crystal	case	method	remark	result
(111) face of bare aluminum	ordered monolayer of the thiol C11H22S (R-SH → RS* + ½ H2, R = undec-10-enyl)	rev-vdW-DF2	not checked against measurements; a thicker slab binds a little more weakly; a small difference, which magnifies errors	grafting energy per additional molecule between grafting densities of 3.63 and 4.15 nm⁻² (negative = favourable) -1.9 eV; grafting energy per additional molecule between grafting densities of 4.15 and 4.84 nm⁻² (negative = favourable) -1.4 eV
uncoated rutile-phase SnO₂(110)	ordered monolayer of the carboxylic acid C7H5F9O2 (R-COOH → RCOO* + H*, R = 1H,1H,2H,2H-perfluorohexyl, H* on a surface anion)	BEEF-vdW on rev-vdW-DF2 geometries	not checked against measurements; sensitive to the slab's thickness; a small difference, which magnifies errors	grafting energy per additional molecule between grafting densities of 1.86 and 2.33 nm⁻² (negative = favourable) -2.5 eV; grafting energy per additional molecule between grafting densities of 2.33 and 3.11 nm⁻² (negative = favourable) -1.5 eV